Simulation summary

r2SCAN meta-GGA predicts that the (201) facet of RuCrP (space group Pnma) has a surface energy of 2.04 J/m2.
r2SCAN meta-GGA predicts that the (100) facet of Pa3Bi2LuO12 (space group C2/m) has a surface energy of 0.77 J/m2.
r2SCAN meta-GGA predicts that the (10-10) surface of dhcp FeH (space group P63/mmc) has a surface energy of 1.54 J/m2.
r²SCAN+rVV10 predicts that the (211) facet of HfNaRbTeO6 (space group F-43m) has a surface energy of 1.57 J/m2.